Task: estimate the rev-vdW-DF2 result for Rh in place of one Si atom 0.3 Å below the Ni/Si-terminated NiSi(111) surface (axes b < a < c, Rh relaxes off the site) (remark: a host atom moved far off its site).
Answer: Rh height above the topmost atoms of the clean surface -0.61 Å, shift of Rh from its lattice site 1.92 Å, shortest d(Rh–Si) 2.28 Å, shortest d(Rh–Ni) 2.41 Å, q_Bader(Rh) -0.75 e and greatest distance moved by a host atom 1.49 Å